First-principles data

Calculations on VGeO4 [I4_1md, no. 109] with SOGGA11 yield a largest spin moment on one atom of 0.965 μB. Calculations on CrNbO3 [R-3c] with SCAN yield a density of states within about 0.2 eV of the Fermi level of 0.445 states/eV per atom, a spin polarisation near the Fermi level of 97.16 % and a largest spin moment on one atom of 3.661 μB. Calculations on Co6IrGe4 [P3m1, no. 156] with HSE12 (remark: doubtful: the cell isn't fully relaxed) yield a density of states within about 0.4 eV of the Fermi level of 0.246 states/eV per atom, a spin polarisation near the Fermi level of -14.63 % and a largest spin moment on one atom of 2.376 μB. Calculations on SmAg2Zn [R-3m, no. 166] with MACE-MPA-0 (machine-learned potential) (remark: doubtful: it relaxed to a cell whose proportions differ from the given one's by over 8%) yield a lowest optical phonon at the zone centre (negative if imaginary) of 24.77 cm⁻¹. Calculations on Pb2SBr2 [R-3m, no. 166] with GW (G₀W₀@HSE06) yield a calculated band gap of 2.46 eV. Calculations on gadolinium orthogallate [Pm-3m, no. 221] with BLYP+U+SOC yield a mean electron effective mass of 0.45 m_e. Calculations on Zr2VAl3 [R-3m, no. 166] (↑↓↑↓ spin stacking of (10-10) planes) with HSE06 yield a calculated band gap of 0.00 eV. With PBEsol, we obtain for NbV2Pb6 [C222, no. 21] a formation energy of 0.42 eV/atom.